First-principles data

fluorinated (-111) surface of monoclinic HfO2 with 18.3 F atoms per nm², surface Hf atom (bonded to 3 O and 4 F, and to F of the adsorbate; 2.2 Å below the adsorbate-free surface's top heavy atom) beside intact adsorbed hexafluorobutadiene, surface concentration Γ = 0.76 nm⁻² | PBEsol ΔSCF on r2SCAN+rVV10 geometries (remark: its lab check passed, but had no case like this; the surface is metastable, as it has a lower form; less sure, as electrons probably drifted into a level that the hole pulls down; less sure for a transition metal in a compound) | ΔEB(Hf 4f7/2) relative to the substrate line 0.99 eV